DFT results

- Ag$_2$F$_6$Rb$_3$ (I4/mmm): r²SCAN plasma frequency ω$_p$ 2.06 eV, square root of the mean-square Fermi velocity 4.54 ×10⁵ m/s, electrical resistivity times electron MFP 52.9 ×10⁻¹⁶ Ω m², minimum plasma frequency 0.01 eV, plasma frequency along the direction where it is highest 2.52 eV, electrical resistivity times electron mean free path (ρ·λ) for transport along the best axis 35.2 ×10⁻¹⁶ Ω m²
- Al$_2$Pu (Fd$\bar{3}$m): r²SCAN average atomic basin volume of plutonium from Bader analysis 22.9 Å³, average atomic basin volume of aluminum from Bader analysis 18.6 Å³